Calculated properties

HSE06 run on Li3Fe4P4 [P4mm] finished: calculated energy band gap = 0.00 eV
r2SCAN+D4 run on TiH2(BH4) [Pban] (remark: the magnetic order is undecided) finished: magnetic moment = 0.12 μB/atom
r2SCAN+U+rVV10 run on BaYCo2O5 [P4/mmm] finished: density ρ = 6.28 g cm⁻³, DOS at the Fermi level = 0.10 per eV per atom
HSE06 run on ZnHfN2 [R-3m] finished: ΔE_f = -0.96 eV atom⁻¹
r2SCAN run on NiCo2FeSe4 [I-4] finished: ΔE_f = -0.28 eV atom⁻¹
r2SCAN+rVV10 run on Y2SiCl2 [R-3m] finished: magnetic moment = 0.00 μB/atom
PBE run on CeNi5Si3 [Cmcm] finished: ΔE_f = -0.67 eV atom⁻¹
PBE run on TlFeF4 [I41/a] finished: ΔE_f = -2.07 eV atom⁻¹
r2SCAN run on CaAg4Si2 [Cmmm], no spin finished: cell volume per atom = 18.6 Å³ per atom
r2SCAN run on La3B2N4 [Immm] finished: modulus of elasticity in shear = 78.7 GPa, modulus of elasticity = 200 GPa
an optimally tuned hybrid (PBE-based, with a spin-orbit correction) run on Hg3Ga4Se9 [P1] finished: calculated direct–fundamental bandgap difference (optimally tuned hybrid functional) = 0.00 eV
vdW-DF3-opt2 run on GeSb4Te4 [P-3m1] finished: magnetic moment = 0.00 μB/atom
PBE run on VMnBe4 [F-43m] finished: maximum local moment m_max = 1.13 μB, J_s = 0.00 T, Fermi-level spin polarization magnitude = 82 %
HSE06 run on Ba4Zr5O8N4 [I4/mmm] finished: calculated E_g^dir = 2.34 eV
r2SCAN+U run on V5O8 [P-1] finished: magnetic moment = 0.69 μB/atom
r2SCAN run on Na4MnH6 [Im-3m] finished: maximum local moment m_max = 0.83 μB, J_s = 0.00 T, energy of the lowest non-ferromagnetic order relative to the ferromagnetic state = -2 meV per magnetic atom
r2SCAN run on CsCuO [Cmcm] finished: valence-band-edge weight projected onto oxygen p orbitals = 23 %, Cu d-orbital contribution to the top of the valence band = 63 %
r2SCAN run on barium tungstate [Cmcm] finished: calculated energy band gap = 5.20 eV
r2SCAN run on Ca2PdPt2Be [P43212] finished: density ρ = 9.35 g cm⁻³, formation energy ΔE_cp relative to the most competing phases = 41 meV/atom, atomization energy per atom = 4.73 eV atom⁻¹, DOS at the Fermi level = 0.32 per eV per atom
r2SCAN run on Mn2Fe3NiAs2 [Amm2] finished: ΔE_f = -0.21 eV atom⁻¹
r2SCAN+rVV10 run on ordered PbTe0.5Se0.5 [R-3m] finished: ΔE_f = -0.57 eV atom⁻¹
r2SCAN run on Ta2NiB2 [P4/mbm] finished: density ρ = 13.22 g cm⁻³, atomization energy per atom = 7.27 eV atom⁻¹, DOS at the Fermi level = 0.46 per eV per atom
r2SCAN run on Ta3FeH8 [Pm-3m] finished: ΔE_f = -0.04 eV atom⁻¹
r2SCAN run on MgH2 [Pmmm] finished: density ρ = 1.20 g cm⁻³, atomization energy per atom = 2.23 eV atom⁻¹; vs observed: MgH2 (P42/mnm): density = 1.4 g/cm³, cohesive energy = 2.27 eV per atom
r2SCAN run on Na6CuPd2O6 [C2/m] (remark: the magnetic order is undecided) finished: maximum local moment m_max = 0.63 μB, J_s = 0.00 T, energy of the lowest non-ferromagnetic order relative to the ferromagnetic state = 0.0 meV per magnetic atom
r2SCAN run on RbPtIrF6 [Pmmm] finished: ΔE_f = -1.59 eV atom⁻¹
the Bethe-Salpeter equation (on r2SCAN's bands, from HSE06's gap) run on double perovskite Sr2CaTeO6, gap: HSE06 finished: first optically allowed excitonic transition energy (using the HSE06 bandgap) = 5.18 eV
HSE06 run on RbKCN2 [P-3m1] finished: calculated energy band gap = 3.49 eV
r2SCAN run on LaBe2H7 [P1] finished: density ρ = 2.99 g cm⁻³, formation energy ΔE_cp relative to the most competing phases = 13 meV/atom, atomization energy per atom = 3.11 eV atom⁻¹
r2SCAN run on La2Al3I12Cl3 [P21] finished: magnetic moment = 0.00 μB/atom
r2SCAN+rVV10 run on Ta3WSe4S4 [R3m] finished: maximum local moment m_max = 0.15 μB, J_s = 0.03 T, Fermi-level spin polarization magnitude = 9 %, energy of the lowest non-ferromagnetic order relative to the ferromagnetic state = 3 meV per magnetic atom
r2SCAN run on Li2Ca [P6/mmm] finished: magnetic moment = 0.00 μB/atom